First-principles data

Within r2SCAN+U, LiFe(TeO$_{3}$)$_{2}$ (space group P3) is found to have a magnetic moment per atom of 0.00 μB per atom.
CsScSe$_{2}$ (space group P6$_{3}$/mmc) was studied in r2SCAN+rVV10, where its magnetic moment per atom equals 0.00 μB per atom.
Within DFT (PBE), LaGa2Sn2 (space group P4/nmm) is found to have a magnetic moment per atom of 0.00 μB per atom.
LiBeBN$_{2}$ (space group P2/m) was studied in r2SCAN meta-GGA, where its magnetic moment per atom equals 0.00 μB per atom.